| Formula | Symmetry | Case | Method | Remark | Electron affinity (EA) [eV] | observed |
|---|---|---|---|---|---|---|
| SC16 GaAs(110) surface | - | 4.9 Å thick layer | HSE06 | doubtful: the cells may differ in a second way, such as a distortion that only some of them made, so their differences needn't come from the stated change | 4.13 | GaAs (F-43m): electron affinity = 4.07 eV (single crystal, (110) face, photoelectric threshold minus gap) |
| YSc2InN4 (yttrium scandium indium nitride) | I4/mmm, no. 139 | (100)-oriented surface, 7.0 Å thick layer | RPBE | - | 2.28 | - |